DFT results

Calculations on the Nb_Al defect in hcp Al [P6₃/mmc, hexagonal] (2.08% Nb) with r2SCAN (remark: doubtful: the k-mesh, or the interpolation on it, may be too coarse) yield an electronic density of states near the Fermi level (within about 0.4 eV) of 0.375 states/eV per atom.

Calculations on Ir substituting for Ti in NiAs-type TiSe [P63/mmc] (1 in 18) with r2SCAN (remark: doubtful: the cells may differ in a second way, such as a distortion that only some of them made, so their differences needn't come from the stated change) yield an electronic density of states near the Fermi level (within about 0.4 eV) of 0.728 states/eV per atom.

Calculations on the Nᵢ (q = 0) defect in Al₃PtLa₂ [R-3m, rhombohedral] (24-atom cell) with HSE06 yield an electronic density of states near the Fermi level (within about 0.4 eV) of 0.431 states/eV per atom.

Calculations on Ag2Pt3Cu3 [R-3m] with BEEF-vdW yield an electronic density of states near the Fermi level (within about 0.4 eV) of 0.454 states/eV per atom and a Pt₅Cu₃–Ag₅Cu₃ mixing energy (R-3m endmembers as reference) of 17.82 meV per atom.

With HSE12s, we obtain for vanadium incorporated on the niobium sublattice (site 3 of 3) in Nb₇BaO₉ [P4/mmm, tetragonal] (1 in 14) an electronic density of states near the Fermi level (within about 0.4 eV) of 0.160 states/eV per atom.

With HSE06, we obtain for Ir₆Hf₃Sc₂Y [Immm, orthorhombic] an electronic density of states near the Fermi level (within about 0.4 eV) of 0.345 states/eV per atom and a ScHfIr₂–YHfIr₂ mixing energy (I4/mmm endmembers as reference) of 3.886 meV per atom.

With vdW-DF3-opt2, we obtain for ZrYAs [I4/mmm, tetragonal] an electronic density of states near the Fermi level (within about 0.4 eV) of 0.843 states/eV per atom.

With HSE06, we obtain for the Ir_Ta defect in TaSi₂ [P3₂12, trigonal] (1 in 9) an electronic density of states near the Fermi level (within about 0.4 eV) of 0.211 states/eV per atom.